Computed values

Calculations on zinc blende AlN with Zn on 4.17% of the cation sites and O on 4.17% of the anion sites (stress-free, one quasi-random Al46Zn2N46O2 cell) with DFT (PBEsol) (remark: not checked against measurements) yield a ΔE relative to wurtzite of 40.2 meV per formula unit.